According to optB86b-vdW, Y3AgAuIn [I4/mmm] (remark: doubtful: it includes the strain energy of another functional's geometry) has an E_form of -0.61 eV atom⁻¹.